Simulation summary

diamond cubic Si, complex formed by substitutional As and F in an interstitial position, charge +1, spin 1/2, about Cs symmetry, nucleus: Si with 4 Si at 2.34 to 2.35 Å, 5.59 Å from the atom with the most spin by PBEsol on HSE06 geometries (remark: this charge is never the stable one; probably depends on the cell's size; the isotropic part lacks core polarization) => isotropic ²⁹Si hyperfine coupling a -19.1 MHz, axial ²⁹Si hyperfine coupling b (A∥ = a + 2b) -0.93 MHz
reaction Mo((CH3)3CN)2(N(CH3)2)2* → Mo((CH3)3CN)(N(CH3)2)2* + (CH3)3CN* on Mo(110) precovered with 1.7 N(CH3)2 per nm², 1.75 nm² cell by rev-vdW-DF2 (remark: this method missed its lab check on clean surfaces' barriers) => activation barrier from the adsorbed reactant 0.18 eV, energy of the transition state relative to the gas-phase reactant -3.90 eV, energy of the transition state less that on the clean surface, both relative to the gas 0.32 eV